F-terminated β-Ga$_2$O$_3$(010) (11.6 F/nm²), ligand transfer F* + Si(CH3)4 → CH3* + SiF(CH3)3, which hands CH3 to a top Ga atom (originally bonded to 3 F and 2 O), lateral cell area of 1.37 nm² | ωB97M-V//r2SCAN+rVV10 (remark: r2SCAN+rVV10 missed its lab check on barriers; a lower path may exist; the product has a lower form; the surface is metastable, as it has a lower form) | maximum energy climb along the path through desorption, from any state to a later one 1.57 eV
gaseous bis(acetylacetonato)nickel (Ni(acac)2), C atom (bonded to H and 2 C; one of 2 alike), in the isolated-molecule limit | RPBE ΔSCF on r2SCAN+rVV10 geometries (remark: its lab check passed, but lacked some of these elements) | C 1s BE (vs. E$_{vac}$, one-point calibration to experiment) 289.29 eV | XPS chemical shift of C 1s vs. C bonded to 4 H in CH$_4$(g) -1.55 eV
GaN (gallium(III) nitride) [P6$_3$mc], S_N at the (10$\bar{1}$0) IDB* inversion domain boundary, in the q = +1 charge state | r²SCAN | Bader charge of S at the site nearest the fault plane -1.08 e | d$_{NN}$(S), site closest to fault plane 2.225 Å | sulfur Bader net charge away from the fault (bulk-like site) -1.06 e | nearest-neighbor distance of S far from the fault 2.246 Å
amorphous Ga-Zn oxide (Ga:Zn = 1:1), O atom (bonded to 1 Ga and 3 Zn at 1.89 to 2.18 Å), defect-free, quenched sample 1 | r2SCAN with semicore states (remark: such values missed their lab check; a learned potential made the glass) | ¹⁷O quadrupole coupling C_Q (eQV_zz/h) 3.66 MHz
cubic diamond (carbon), Cl$_{\mathrm{i}}$ center | r2SCAN with HSE06 band edges (remark: a lower state may be missing; such peaks were too low in GaN) | emission peak energy for radiative hole capture in charge state -1 2.94 eV
amorphous multicomponent oxide with In, Ga and Zn cations in a mole ratio of 5:1:6, O atom (bonded to 2 In and 1 Zn; 2.64 Å from the defect) at an O vacancy (charge 0; the missing O was bonded to 2 In and 2 Zn; nearest metals In at 1.6 Å, Zn at 1.8 Å, Zn at 2.1 Å, In at 2.3 Å and Ga at 3.7 Å) | HSE06 on r2SCAN geometries (remark: such values missed their lab check; a learned potential made the glass) | ¹⁷O quadrupole coupling C_Q (eQV_zz/h) 5.65 MHz
α-cristobalite SiO2(101) with 4.9 single silanols per nm², Ta atom (in C6H21HfN3O4Ta; bonded to 4 O, and to 2 O of the surface) of the adsorbed product of the step Ta-O-H* + Hf(NMe2)4 → Ta-O-Hf(NMe2)3* + HNMe2 (earlier: TaCl5 binds at O-H and loses Cl as HCl, then H2O replaces the grafted group's Cl with OH, releasing HCl (four times)), coverage 0.61 per nm² | r2SCAN+rVV10 (remark: the product may have lower forms) | d$_{min}$(Ta–O) 1.83 Å | longest Ta–O bond length 2.00 Å | shortest adsorbate–surface Ta–O distance 1.95 Å | maximum Ta–O bond distance to the substrate 2.64 Å | height h above the top non-H atom of the adsorbate-free slab 1.4 Å
the gas-phase dissociative ionization e⁻ + Hf(NMe2) → Hf + NMe2⁺ + 2 e⁻ | B2GP-PLYP-D3(BJ)//ωB97X-D3(BJ) (remark: not checked against measurements; an atom's spin-orbit lowering may be too small; a ground state's spin is unsure; the ion is taken intact, though it has a lower isomer) | thermodynamic threshold energy at 0 K 12.84 eV